Calculated properties

crystal  symmetry  case  theory  remark  result
manganese silver tin telluride (MnAg2SnTe4)  I-42m, tetragonal  -  r²SCAN  -  softest optical mode frequency at q = 0 (negative if unstable) 31.73 cm^-1
Mg2ZnSSe2  P3m1, trigonal  in the unit cell of Cd2ZnSSe2  GGA-PBEsol  without LO-TO splitting  highest phonon wavenumber at q = 0 (without LO–TO splitting) 351 cm^-1
indium yttrium oxide (InYO2)  P63/mmc, hexagonal  in the unit cell of InBiO2  GGA-PBEsol  without LO-TO splitting  highest phonon wavenumber at q = 0 (without LO–TO splitting) 472 cm^-1
AuGaS2  I-42d  -  PBEsol+SOC  without LO-TO splitting  highest phonon wavenumber at q = 0 (without LO–TO splitting) 347 cm^-1
BeZnGe2As4  I-4, tetragonal  -  PET-OMat-S (machine-learned potential)  -  formation energy -0.2 eV/atom
Zn3STe2  Cc, monoclinic  -  r2SCAN+D4  -  effective mass of electrons 0.14 m_0
vanadium platinum carbide (V2PtC)  R3m, rhombohedral  -  HSE  -  formation energy -0.7 eV/atom
Si3As4  P63/m, hexagonal  -  HSE  -  V/N 25 Å³/atom